- orthorhombic HfWSi [Pnma, orthorhombic], Nb dopant on a Hf site (Nb_Hf), 1 in every 8 substituted: r²SCAN ΔE_sub 0.71 eV
- hexagonal LaNi2In [P63/mmc, hexagonal], Ba dopant on a La site (Ba_La), 1 in every 8 substituted: BEEF-vdW (remark: doubtful: it includes the strain energy of another functional's geometry) ΔE_sub 1.15 eV